Simulation summary

[HSE06 hybrid DFT] V_Zn near the a-Al2O3/a-InGaZn4O7 interface, 2.4 Å into the a-InGaZn4O7 from interface 1 (remark: one site in one model; shallow levels aren't counted; includes a wider rearrangement of the stack): stable charge state at the VBM of amorphous InGaZn4O7 = 0.00 e, stable charge state with the Fermi level at the conduction band minimum of a-InGaZn4O7 = -2 e
[HSE06 hybrid DFT] Zn vacancy containing 2 extra H near the interface of an amorphous HfO2 film on amorphous InGaZn4O7, 2.2 Å into the a-InGaZn4O7 from interface 1 (remark: one site in one model; shallow levels aren't counted; the passivant doesn't stay bonded at the defect; the defect moves or rebonds away from this site; includes a wider rearrangement of the stack): stable charge state at the VBM of amorphous InGaZn4O7 = 4 e, stable charge state with the Fermi level at the conduction band minimum of a-InGaZn4O7 = 0.00 e